First-principles data

BaScGa8 in C2/m by rev-vdW-DF2 (remark: doubtful) => density of states within about 0.2 eV of the Fermi energy 0.392 states/eV per atom
SnSi4C5 in P3m1 by GGA-PBE => formation energy 0.06 eV per atom